{"compound": "LaRhP", "space_group": "I41md", "system": "Sr substituting for La, 1 in 10", "method": "HSE06 hybrid DFT", "density of states within about 0.4 eV of the Fermi level [states/eV per atom]": 0.417}
{"compound": "Ti4PtZn", "space_group": "P4/mmm", "system": "(101) facet, 8.9 Å thick film", "method": "SevenNet-l3i5 (machine-learned potential)", "surface energy [J/m²]": 1.62}
{"compound": "MgTi4O8", "space_group": "F-43m", "system": "(001) facet, 12.6 Å thick film", "method": "BEEF-vdW", "density of states within about 0.2 eV of the Fermi level [states/eV per atom]": 0.419}
{"compound": "InGa2As2Sb", "space_group": "I-4m2", "system": "(100) surface, 10.5 Å film", "method": "HSE12", "theoretical band gap [eV]": 1.28}
{"compound": "Mo2VSe5Te", "system": "nanosheet", "method": "HSE06 hybrid DFT", "remark": "doubtful", "electron affinity [eV]": 5.14}
{"compound": "Co2AgS4", "space_group": "I41/amd", "system": "Bi substituting for Ag, 1 in 4", "method": "DFT (PBEsol)", "density of states within about 0.4 eV of the Fermi level [states/eV per atom]": 0.426}
{"compound": "Sc3Hf2NbN6", "space_group": "C2/m", "method": "r2SCAN meta-GGA", "volume [Å³ per atom]": 11.3}
{"compound": "CaYIr", "space_group": "F-43m", "method": "optB86b-vdW", "remark": "doubtful: it includes the strain energy of another functional's geometry", "formation energy [eV per atom]": -0.52}
{"compound": "Ge4STe3", "space_group": "Cm", "system": "P on the Te site (P_Te) (site 1 of 4), 1 in every 12 substituted", "method": "HSE06 hybrid DFT", "theoretical widest gap near the Fermi level [eV]": 0.265, "theoretical gap between filled and empty levels [eV]": 0.000}
{"compound": "Zr2N", "space_group": "I41/amd", "system": "(101) facet, 8.1 Å thick film", "method": "BEEF-vdW", "work function [eV]": 3.22}
{"compound": "NbPd5Al", "space_group": "P4/mmm", "system": "neutral native Al interstitial (Al_i), 28 atoms per supercell, pure elements as reference", "method": "optB88-vdW", "remark": "doubtful: it includes the strain energy of another functional's geometry", "formation energy [eV]": 0.10}
{"compound": "Ho2SbO2", "space_group": "I4/mmm", "system": "(101) facet, 3.6 Å thick film", "method": "DFT (PBEsol)", "density of states within about 0.2 eV of the Fermi level [states/eV per atom]": 1.286, "spin polarisation near the Fermi level [%]": -72.67, "largest spin moment on one atom [μB]": 3.712}
{"compound": "Li6AsSb", "space_group": "P-6m2", "system": "neutral interstitial F (F_i), 24-atom host supercell", "method": "DFT (PBEsol)", "largest shift of a host atom [Å]": 1.100}
{"compound": "LaPdGaN", "space_group": "P4/nmm", "system": "neutral Pd vacancy (V_Pd), 32-atom host supercell", "method": "DFT (PBEsol)", "density of states within about 0.4 eV of the Fermi level [states/eV per atom]": 0.363}
{"compound": "Hf4CuS8", "space_group": "I-4m2", "method": "mBEEF", "density of states within about 0.4 eV of the Fermi level [states/eV per atom]": 0.298}
{"compound": "K2Hg2AsSb", "space_group": "P3m1", "system": "(11-20) facet, 9.3 Å thick film", "method": "r2SCAN+D4", "ionization energy [eV]": 4.03}
{"compound": "PtAg2Cu3", "space_group": "R3m", "system": "(11-20) facet, 8.1 Å thick film", "method": "HSE06 hybrid DFT", "theoretical band gap [eV]": 0.00}
{"compound": "TiHg2Cd", "space_group": "P4/mmm", "method": "PBEsol+DMFT", "largest lasting moment of a d shell in the paramagnet [μB]": 0.893, "largest instantaneous moment of a d shell [μB]": 1.986}
{"compound": "YAuSi", "space_group": "P63mc", "system": "neutral Si vacancy (V_Si), 24-atom host supercell", "method": "WC", "density of states within about 0.4 eV of the Fermi level [states/eV per atom]": 0.490}
{"compound": "LaRuIn4", "space_group": "Pmma", "system": "(001) facet, 22.2 Å thick film", "method": "r2SCAN meta-GGA", "surface energy [J/m²]": 0.99}
{"compound": "GaAl7N8", "space_group": "Fmm2", "system": "neutral Al vacancy (V_Al) (site 2 of 4), 48-atom host supercell", "method": "TASK", "remark": "doubtful: the moment doesn't fit the electron count, so bands are partly filled on this k-mesh", "net spin moment of the cell [μB]": 2.778, "largest spin moment on one atom [μB]": 0.380}
{"compound": "Y2Cu2Ga", "space_group": "Immm", "method": "DFT (PBEsol)", "bulk modulus [GPa]": 87}
{"compound": "InAlS2", "space_group": "Pnma", "system": "neutral Al-on-In antisite, 32-atom cell, from the pure elements", "method": "r2SCAN+rVV10", "formation energy [eV]": 0.90}
{"compound": "Pt5Cu2Ga", "space_group": "Pbam", "system": "(100) facet, 13.4 Å thick film", "method": "HISS", "work function [eV]": 4.91}